Computed values

clean GaAs(110), band of the rock of CH3 bonded to N (the lower in wavenumber of 2 such; 3 modes per cell) at the reacting site after the step SiMe3(NMe2) → SiMe3* + NMe2*, cell area 1.4 nm² by DFT-PBEsol (remark: not checked against measurements; the product may have lower forms) -> infrared intensity per cell for polarization perpendicular to the surface 2.1 km/mol
Si(100)-(2×1), with one H on each dimer atom, band of the C-H stretch of CH bonded to two C and Hf (5 modes per cell) at the reacting site after the step Si-H* + HfCp(NMe2)3 → Si-Hf(C5H5)(NMe2)2* + HNMe2, 1.2 nm² cell by r²SCAN+rVV10 (remark: not checked against measurements; the product may have lower forms) -> infrared intensity per cell for polarization perpendicular to the surface 2.0 km/mol
Ir(111), with a quarter layer of O in fcc hollows (2×2), band of the twist of CH2 bonded to C and Ir (mixed with the twist of CH2 bonded to two C; wag of CH2 bonded to C and Ir; one mode per cell) at the reacting site after the step Ru(EtCp)2 → C14H17Ru* + H* (Ru(EtCp)2 dissociates at a C-H bond of an ethyl's CH3), cell area 1.0 nm² by r²SCAN+rVV10 (remark: not checked against measurements; the product may have lower forms) -> infrared intensity per cell for polarization perpendicular to the surface 0.5 km/mol
uncovered (110) face of tungsten, band of the in-plane vibration of H bonded to three W (mixed with the up-and-down vibration of H bonded to three W; the higher in wavenumber of 2 such; one mode per cell) at the reacting site after the step aniline → NHPh* + H* (aniline dissociates at a bond to H), cell area 1.1 nm² by rev-vdW-DF2 (remark: not checked against measurements; the product may have lower forms) -> infrared intensity per cell for polarization perpendicular to the surface 0.0 km/mol
bare Ag(111), band of the rock of CH3 bonded to Si (mixed with the antisymmetric Si-C stretch of CH3 bonded to Si; the 2nd highest in wavenumber of 3 such; 2 modes per cell) at the reacting site after the step SiMe3(NMe2) → SiMe3* + NMe2*, 1.2 nm² cell by rev-vdW-DF2 (remark: not checked against measurements; the product may have lower forms) -> infrared intensity per cell for polarization perpendicular to the surface 0.1 km/mol
Ge(100)-(2×1), with one OH and one H on each dimer, and every OH on the same side of the row, band of the Hf-O stretch of OH bonded to Ge and Hf (mixed with the antisymmetric Hf-Cl stretch of Cl bonded to Hf; one mode per cell) at the reacting site after the step O-H* + HfCl4 → O-HfCl3* + HCl, 1.3 nm² cell by r²SCAN+rVV10 (remark: not checked against measurements; the product may have lower forms) -> infrared intensity per cell for polarization perpendicular to the surface 3.4 km/mol
amorphous InGaZnO4 surface model (OH coverage = 6.9 nm⁻²), band of the bend of OH bonded to In and Zr (the higher in wavenumber of 2 such; one mode per cell) at the reacting site before the step O-ZrCl3* + H2O → O-ZrCl2(OH)* + HCl (earlier: ZrCl4 binds at O-H and loses Cl as HCl), cell area 1.2 nm² by DFT-PBEsol (remark: not checked against measurements; one small patch, and a learned potential made the glass; other bonds also changed, which the equation doesn't show) -> infrared intensity per cell for polarization perpendicular to the surface 15 km/mol
bare α-Al2O3(0001), band of the symmetric Si-C stretch of CH3 bonded to Si (mixed with the Al-O stretch of O bonded to three Al and Si; one mode per cell) at the reacting site after the step SiMe3Cl → SiMe3* + Cl*, 1.4 nm² cell by rev-vdW-DF2 (remark: not checked against measurements; other bonds also changed, which the equation doesn't show; the product may have lower forms; less sure, as it couples to atoms that were held) -> infrared intensity per cell for polarization perpendicular to the surface 2.1 km/mol
α-cristobalite SiO2(101) with a single-silanol density of 4.9 nm⁻², band of the skeletal bend at CH bonded to two C and Hf (mixed with the skeletal bend at C bonded to three C and Hf; Hf-C stretch of CH bonded to two C and Hf; the 3rd highest in wavenumber of 3 such; one mode per cell) at the reacting site after the step O-H* + Hf(MeCp)2Me(OMe) → O-Hf(MeCp)Me(OMe)* + MeCpH, cell area 1.6 nm² by rev-vdW-DF2 (remark: not checked against measurements; the product may have lower forms) -> infrared intensity per cell for polarization perpendicular to the surface 3.1 km/mol
Ru(0001), with a quarter layer of O in hcp hollows (2×2), band of the antisymmetric deformation of CH3 bonded to C (2 modes per cell) at the reacting site after the step Pt(MeCp)Me3 → Pt(MeCp)Me2* + Me*, 1.0 nm² cell by rev-vdW-DF2 (remark: not checked against measurements; the product may have lower forms) -> infrared intensity per cell for polarization perpendicular to the surface 11 km/mol
hydroxylated monoclinic ZrO2(001) (bridging OH density 7.5 nm⁻²), band of the skeletal bend at Mo bonded to Cl and five O (mixed with the antisymmetric Zr-O stretch of O bonded to Mo and two Zr; one mode per cell) at the reacting site after the step O-H* + MoO2Cl2 → O-MoO2Cl* + HCl, cell area 1.1 nm² by DFT-PBEsol (remark: not checked against measurements; the product may have lower forms; less sure, as it couples to atoms that were held) -> infrared intensity per cell for polarization perpendicular to the surface 2.4 km/mol
AlN(10-10) fully covered with Al–NH2 and N–H groups (one adsorbate per top-layer Al or N), band of the antisymmetric Al-N stretch of NH bonded to three Al (one mode per cell) at the reacting site after the step N-H* + Hf(NEtMe)4 → N-Hf(NEtMe)3* + HNEtMe, cell area 0.9 nm² by rev-vdW-DF2 (remark: not checked against measurements; the product may have lower forms) -> infrared intensity per cell for polarization perpendicular to the surface 1.1 km/mol
uncovered (110) face of molybdenum, band of the rock of CH3 bonded to three Mo (the lower in wavenumber of 2 such; one mode per cell) at the reacting site after the step Pt(MeCp)Me3 → Pt(MeCp)Me2* + Me*, cell area 1.1 nm² by r²SCAN+rVV10 (remark: not checked against measurements; other bonds also changed, which the equation doesn't show; the product may have lower forms) -> infrared intensity per cell for polarization perpendicular to the surface 0.2 km/mol
clean Si0.75Ge0.25(001) (2 × 1), band of the Si-Si stretch of SiH2 bonded to two Si (mixed with the motion of the slab's own bonds; Si-Si stretch of SiH2 bonded to Si; one mode per cell) at the reacting site after the step Si2H6(g) → Si2H5* + H* (at the two atoms of one dimer (bare Si and bare Si)), cell area 2.4 nm² by rev-vdW-DF2 (remark: not checked against measurements; the product may have lower forms) -> infrared intensity per cell for polarization perpendicular to the surface 0.0 km/mol
4H-SiC(0001) with one Si–OH bond at every outermost Si atom, band of the O-H stretch of weakly hydrogen-bonded OH bonded to Mo and Si (2 modes per cell) at the reacting site after the step O-H* + MoO2Cl2 → O-MoO2Cl* + HCl, cell area 1.0 nm² by DFT-PBEsol (remark: not checked against measurements; an idealized termination; the product may have lower forms) -> infrared intensity per cell for polarization perpendicular to the surface 11 km/mol
m-HfO2(001), aminated, with bridging NH2 and bridging OH densities of 3.8 and 3.8 per nm² respectively, band of the rock of CH3 bonded to Si (the 3rd highest in wavenumber of 3 such; one mode per cell) at the reacting site after the step N-H* + SiMe3(NMe2) → N-SiMe3* + HNMe2, cell area 1.1 nm² by rev-vdW-DF2 (remark: not checked against measurements; the product may have lower forms) -> infrared intensity per cell for polarization perpendicular to the surface 0.0 km/mol
clean Si0.25Ge0.75(001) (2 × 1), band of the scissor of SiH2 bonded to C and Si (one mode per cell) at the reacting site after the step SiH3CH3(g) → SiH2CH3* + H* (at the two atoms of one dimer (bare Si and bare Si)), cell area 2.5 nm² by DFT-PBEsol (remark: not checked against measurements; the product may have lower forms) -> infrared intensity per cell for polarization perpendicular to the surface 1.4 km/mol
H-passivated diamond(111) with a single H on each top-layer C, band of the C-H stretch of CH bonded to three C (3 modes per cell) at the reacting site after the step C-H* + SiMe3(NMe2) → C-SiMe3* + HNMe2, cell area 0.9 nm² by r²SCAN+rVV10 (remark: not checked against measurements; the product may have lower forms) -> infrared intensity per cell for polarization perpendicular to the surface 0.1 km/mol